DFT results

Within PBEsol on r2SCAN geometries, one impact of a neutral 75 eV Ar atom on m-HfO₂(1̄11) fluorinated to 18.3 F atoms/nm² (incident along the normal, on a line that passes 1.14 Å from F 1.0 Å above the top and 1.30 Å from Hf 0.5 Å below the top, slab at 0 K, at the moment of the greatest force on the projectile) (remark: not checked against measurements; one trajectory, not a mean) is found to have a potential energy (relative to the slab at rest and the projectile far away) of 24.07 eV.
A Si atom (bonded to 4 Si at 2.34 to 2.37 Å; 4.4 Å from the defect's centre; 2.4 Å into the Si from the interface) at P on Si's site with added H (charge 0; 3.2 Å into the Si from the interface) in a stack of SiO2 on Si(001) was studied in PBEsol ΔSCF on HSE06 geometries (remark: atoms' shifts narrowly missed their lab check; one small model of the interface; the frozen core made Si's shifts 12% too large in test molecules), where its core-level Si 2p binding-energy shift (relative to the mean line inside the Si without the defect) equals -0.20 eV, its initial-state part of the Si 2p shift (relative to the mean line inside the Si without the defect) equals -0.30 eV and its final-state (screening) part of the Si 2p shift (relative to the mean line inside the Si without the defect) equals 0.10 eV.
Within r2SCAN+rVV10, a vacuum-separated HfO₂ (010) slab containing 6 cation planes and constructed from the non-centrosymmetric orthorhombic structure (space group Pca2_1) (polar axis c, 2×1 cell, bare, doped with 1 Al for Hf and 1 interstitial H per 53 Å² cell, dopants in the middle layers) (remark: not checked against measurements) is found to have a mean effective coordination number of Al of 4.0, a mean bond length of Al of 1.811 Å, a mean Bader charge of Al of 2.50 e, a shortest distance from Al to H of 3.92 Å and a mean change in the bond vectors far from the dopants of 0.11 Å.
Within DD-RSH-CAM, an interstitial Cl atom in zirconium(IV) oxide (ZrO₂) (#29) (remark: a lower state may be missing; a further charge may be stable; the carriers may be the host's own; a charge may not be stable; this method missed its lab check) is found to have a lowest stable charge of -4 e.
One Ne atom in a-Al₃O₃N (at one cell's bottleneck, centred 1.84 Å from the nearest atom of the undisturbed glass, closest contact Ne to Al 2.04 Å, at the transition state) was studied in r2SCAN+rVV10 (remark: a learned potential made the glass; bonds of the glass change; what the saddle joins is unconfirmed; the barrier is only a lower bound for its path), where its Bader charge of Ne equals -0.08 e, its largest displacement of an atom of the glass equals 1.43 Å, its strain energy of the glass equals 1.25 eV and its strain energy that stays once the gas is removed equals 0.69 eV.
Within PBE0-D3(BJ)//ωB97X-D3(BJ), the gas-phase dissociative electron attachment e⁻ + SeMe(NHtBu) → SeMe + NHtBu⁻ (remark: not checked against measurements) is found to have a thermochemical threshold energy at 0 K of 1.62 eV.
Within HISS, a pair made of a vacancy on the C sublattice and Ge replacing Si in 4H-carborundum (#186) (on the hexagonal site of Si and the quasi-cubic site of C, net spin 0 μB at charge +2 and 1 μB at charge +1) (remark: such values missed their lab check) is found to have a relaxation energy (charge +2, from the geometry of charge +1) of 0.68 eV, a Huang Rhys factor (charge +2, from the geometry of charge +1) of 17, an effective phonon energy (charge +2, along the +2/+1 configuration coordinate) of 37 meV, a relaxation energy (charge +1, from the geometry of charge +2) of 0.53 eV, a Huang Rhys factor (charge +1, from the geometry of charge +2) of 13 and an effective phonon energy (charge +1, along the +2/+1 configuration coordinate) of 36 meV.
An O atom (neighbours Ga at 1.88 Å (which has 4 O), In at 2.07 Å (4 O), Zn at 2.09 Å (4 O), Ga at 2.11 Å (5 O); 2.47 Å from the defect) at an O vacancy (charge +2; the missing O was bonded to 2 In, 1 Ga and 1 Zn; nearest metals Ga at 2.1 Å, In at 2.3 Å, Zn at 2.6 Å, In at 3.1 Å and Zn at 3.3 Å) in amorphous oxide with a metal composition of In:Ga:Zn = 1:2:1 was studied in r2SCAN with a full core hole (remark: such values missed their lab check; a learned potential made the glass), where its shift of the onset of the O K-edge absorption (relative to the same atom without the defect) equals -0.58 eV and its shift of the centroid of the O K-edge absorption (relative to the same atom without the defect) equals -0.34 eV.
The band of the rock of NH2 bonded to Si (mixed with the antisymmetric Si-N stretch of NH bonded to two Si; 4 modes per cell) at the reacting site before the step N-H* + HfCl4 → N-HfCl3* + HCl on β-Si₃N₄(0001) with surface densities of 6.0 nm⁻² for NH₂ and 6.0 nm⁻² for NH (1.5 nm² cell) was studied in rev-vdW-DF2 (remark: such values missed their lab check in r2SCAN+rVV10; less sure, as it couples to atoms that were held), where its harmonic wavenumber (intensity-weighted mean) equals 876 cm-1.
Within r2SCAN+rVV10 on rev-vdW-DF2 geometries, an ordered monolayer of the phosphonic acid C4H11O3P (R-PO(OH)2 → RPO3H* + H*, R = butyl, H* on a surface anion) on clean rutile TiO₂(110) (2.61 molecules per nm², 1 per cell) (remark: this kind of calculation missed its lab check; sensitive to the slab's thickness; such changes were mostly too negative) is found to have a change in work function on coating (the step in the vacuum level, with no band bending) of -1.19 eV.
Within r2SCAN+rVV10, the reaction PH2* → PH* + H* (decomposition of an adsorbed fragment; the group's H moves to a surface C atom that is two bonds from its site) at two neighbouring top atoms (C-PH2 and bare C) on otherwise H-terminated diamond(111) (0.88 nm² cell) (remark: this method missed its lab check on barriers) is found to have an activation barrier of 0.32 eV and a reverse barrier of 1.09 eV.
The reaction Al* + N2H4(g) → Al(N2H4)* at a top Al atom (originally bonded to 3 F and 3 O) on fluorinated α-Al₂O₃(0001) with 10.2×10¹⁴ F/cm² (in a rebuilt form of the surface, 1.37 nm² cell) was studied in rev-vdW-DF2//r2SCAN+rVV10 (remark: not checked against measurements; the surface has many rebuilt forms, and lower ones may exist), where its reaction energy of the ligand's uptake equals -2.48 eV.
An O atom (bonded to 2 In and 1 Ga at 1.84 to 2.18 Å) in amorphous oxide with a metal composition of In:Ga:Zn = 3:1:1 (defect-free, quenched sample 6) was studied in LAK on r2SCAN geometries (remark: such values missed their lab check; a learned potential made the glass), where its quadrupole coupling C_Q of ¹⁷O equals 3.46 MHz.
The reaction HF(g) → HF(surface, split or whole) on GaN(101̄0) whose top Ga and N atoms each bear one F and one H respectively, after adsorbing 1.0 HF per nm² (0.99 nm² cell) was studied in RPBE//r2SCAN+rVV10 (remark: not checked against measurements), where its mean reaction energy (from zero up to this coverage) equals -0.18 eV.
Hf₀.₇₅Zr₀.₂₅O₂ (Pca2₁) doped with Si at 3.12% of the cation sublattice (stress-free, one quasi-random Hf23Zr8SiO64 cell, lowest unconstrained path found for polarization reversal in 32 formula units) was studied in r2SCAN+rVV10 (remark: not checked against measurements), where its switching barrier equals 20.9 meV per formula unit.
Within r2SCAN molecular dynamics, one impact of a neutral 25 eV Kr atom on free monolayer of h-BN (incident along the normal, on a line that passes 0.71 Å from B at the top and 0.73 Å from N at the top, slab at 0 K) (remark: not checked against measurements; one trajectory, not a mean) is found to have a number of the slab's bonds left broken of 0.00.